Computed values

Q: What does r2SCAN+U give for the gadolinium copper oxide Gd3CuO6 (P-1)?
A: The volumetric mass density is 7.84 g/cm³ and the energy above the convex hull of competing phases is 27 meV per atom.

Task: estimate the r²SCAN result for the sodium tin sulfide Na2Sn2S3 (Cm).
Answer: volumetric mass density 3.46 g/cm³, energy above the convex hull of competing phases -3 meV per atom and crystal binding energy relative to isolated atoms 3.39 eV/atom

Q: What does r2SCAN+rVV10 give for CrSiS3 (C2/m)?
A: The volumetric mass density is 3.10 g/cm³, the energy above the convex hull of competing phases is 24 meV per atom and the crystal binding energy relative to isolated atoms is 4.39 eV/atom.

Q: What does r²SCAN give for Ra2Pd2Au (Cmcm)?
A: The volumetric mass density is 9.38 g/cm³, the energy above the convex hull of competing phases is 23 meV per atom, the crystal binding energy relative to isolated atoms is 3.48 eV/atom and the N(EF) is 0.38 per eV per atom.

Q: What does r²SCAN give for the chromium carbide Cr2C (Pbcn)?
A: The volumetric mass density is 6.08 g/cm³, the energy above the convex hull of competing phases is 5 meV per atom, the crystal binding energy relative to isolated atoms is 4.86 eV/atom and the N(EF) is 0.49 per eV per atom.

Task: estimate the r²SCAN result for KZnCrO4F (P-1).
Answer: volumetric mass density 3.73 g/cm³, energy above the convex hull of competing phases -2 meV per atom and crystal binding energy relative to isolated atoms 4.36 eV/atom

Q: What does r²SCAN give for AlCdGe3Si3AsS (R3m)?
A: The volumetric mass density is 4.07 g/cm³, the energy above the convex hull of competing phases is 47 meV per atom and the crystal binding energy relative to isolated atoms is 3.85 eV/atom.

Task: estimate the r2SCAN+U result for the calcium chromium vanadium oxide Ca4CrV3O12 (I41/a).
Answer: volumetric mass density 3.71 g/cm³, energy above the convex hull of competing phases 0 meV per atom and N(EF) 0.27 per eV per atom

Q: What does r²SCAN give for Li3GeSb3Te7 (R3)?
A: The volumetric mass density is 5.52 g/cm³, the energy above the convex hull of competing phases is 25 meV per atom and the crystal binding energy relative to isolated atoms is 2.73 eV/atom.

Task: estimate the r²SCAN result for CdIr2O4 (Fd-3m).
Answer: volumetric mass density 10.56 g/cm³, energy above the convex hull of competing phases 178 meV per atom and crystal binding energy relative to isolated atoms 4.60 eV/atom

In experiments on ZrO2 (P21/c), the cohesive energy is 7.59 eV per atom (atomization enthalpy at 298 K, from measured heats, thermochemical cycle). In experiments on ZrO2 (phase not stated), the density is 6.1 g/cm³ (structural zirconia ceramic).
Task: estimate the r²SCAN result for rutile-type ZrO2.
Answer: volumetric mass density 5.30 g/cm³, energy above the convex hull of competing phases 62 meV per atom and crystal binding energy relative to isolated atoms 7.45 eV/atom

Q: What does r²SCAN give for the iridium palladium germanide IrPdGe (Pnma)?
A: The volumetric mass density is 13.72 g/cm³, the energy above the convex hull of competing phases is 61 meV per atom, the crystal binding energy relative to isolated atoms is 5.35 eV/atom and the N(EF) is 0.55 per eV per atom.

Task: estimate the r2SCAN+rVV10 result for Tl4Si2Te5Se (P-1).
Answer: volumetric mass density 7.00 g/cm³, energy above the convex hull of competing phases 2 meV per atom and crystal binding energy relative to isolated atoms 3.17 eV/atom

Q: What does r²SCAN give for half-Heusler CoHfSb (F-43m)?
A: The volumetric mass density is 10.89 g/cm³, the energy above the convex hull of competing phases is -258 meV per atom and the crystal binding energy relative to isolated atoms is 5.24 eV/atom.

Task: estimate the r²SCAN result for the strontium cerium oxide Sr2CeO4 (Pnma).
Answer: volumetric mass density 5.58 g/cm³, energy above the convex hull of competing phases 113 meV per atom and crystal binding energy relative to isolated atoms 5.93 eV/atom

Q: What does r²SCAN give for the magnesium rhenium silicide Mg2Re4Si5 (Ibam)?
A: The volumetric mass density is 9.88 g/cm³, the energy above the convex hull of competing phases is 57 meV per atom, the crystal binding energy relative to isolated atoms is 5.43 eV/atom and the N(EF) is 0.29 per eV per atom.

Task: estimate the r²SCAN result for the titanium silicide Ti3Si (P63/mmc).
Answer: volumetric mass density 4.61 g/cm³, energy above the convex hull of competing phases 59 meV per atom, crystal binding energy relative to isolated atoms 5.16 eV/atom and N(EF) 0.82 per eV per atom

Task: estimate the r2SCAN+U result for V6Si2O13 (P-1).
Answer: volumetric mass density 3.97 g/cm³ and energy above the convex hull of competing phases 20 meV per atom

Task: estimate the r²SCAN result for the potassium cobalt germanide KCo2Ge2 (I4/mmm).
Answer: volumetric mass density 5.18 g/cm³, energy above the convex hull of competing phases 166 meV per atom, crystal binding energy relative to isolated atoms 3.60 eV/atom and N(EF) 0.61 per eV per atom

Q: What does HSE06 give for the magnesium beryllium aluminum nitride Mg3Be12Al2N12 (P-31m)?
A: The volumetric mass density is 3.14 g/cm³ and the energy above the convex hull of competing phases is 72 meV per atom.

Task: estimate the HSE06 result for the samarium platinum oxide Sm2Pt2O7 (Fd-3m).
Answer: volumetric mass density 9.79 g/cm³ and energy above the convex hull of competing phases -113 meV per atom

When BiOF (P4/nmm) is measured, the density is 9.1 g/cm³ (E0_1 type).
Task: estimate the r2SCAN+rVV10 result for zavaritskite (BiOF).
Answer: volumetric mass density 9.45 g/cm³, energy above the convex hull of competing phases -33 meV per atom and crystal binding energy relative to isolated atoms 4.11 eV/atom

Task: estimate the PBEsol result for the sodium gold sulfide Na7Au9S8 (C2).
Answer: volumetric mass density 6.78 g/cm³ and energy above the convex hull of competing phases 9 meV per atom

Task: estimate the r²SCAN result for Sc2TcAg intermetallic (P4/mmm).
Answer: volumetric mass density 6.69 g/cm³, energy above the convex hull of competing phases -2 meV per atom, crystal binding energy relative to isolated atoms 4.60 eV/atom and N(EF) 0.60 per eV per atom

Q: What does r²SCAN give for Al3AgAs2Se2 (P-4m2)?
A: The volumetric mass density is 4.34 g/cm³, the energy above the convex hull of competing phases is 19 meV per atom and the crystal binding energy relative to isolated atoms is 3.72 eV/atom.

Task: estimate the r2SCAN+rVV10 result for the lanthanum scandium telluride LaSc2Te4 (Cmcm).
Answer: volumetric mass density 5.86 g/cm³, energy above the convex hull of competing phases 33 meV per atom, crystal binding energy relative to isolated atoms 4.81 eV/atom and N(EF) 0.47 per eV per atom

Q: What does r²SCAN give for BiCa2SbO6 (P21/c)?
A: The volumetric mass density is 6.17 g/cm³, the energy above the convex hull of competing phases is 27 meV per atom and the crystal binding energy relative to isolated atoms is 4.83 eV/atom.

Q: What does r²SCAN give for the copper manganese telluride CuMn3Te4 (P-43m)?
A: The volumetric mass density is 5.16 g/cm³, the energy above the convex hull of competing phases is 55 meV per atom, the crystal binding energy relative to isolated atoms is 3.26 eV/atom and the N(EF) is 0.30 per eV per atom.

Q: What does r²SCAN give for Li3Cu intermetallic (Pnma)?
A: The volumetric mass density is 2.06 g/cm³, the energy above the convex hull of competing phases is 105 meV per atom, the crystal binding energy relative to isolated atoms is 2.07 eV/atom and the N(EF) is 0.31 per eV per atom.

Q: What does r²SCAN give for the beryllium gallium boride BeGaB (F-43m)?
A: The volumetric mass density is 4.83 g/cm³, the energy above the convex hull of competing phases is 200 meV per atom, the crystal binding energy relative to isolated atoms is 4.13 eV/atom and the N(EF) is 0.04 per eV per atom.

Experimentally, Mo2B (I4/mcm) has a density of 9.26 g/cm³ (tetragonal).
Q: What does r²SCAN give for tetragonal Mo2B?
A: The volumetric mass density is 9.24 g/cm³, the energy above the convex hull of competing phases is 21 meV per atom, the crystal binding energy relative to isolated atoms is 6.13 eV/atom and the N(EF) is 0.66 per eV per atom.

Task: estimate the r²SCAN result for the thallium gallium aluminum sulfide TlGaAl2S5 (Pna21).
Answer: volumetric mass density 3.79 g/cm³, energy above the convex hull of competing phases 7 meV per atom and crystal binding energy relative to isolated atoms 4.04 eV/atom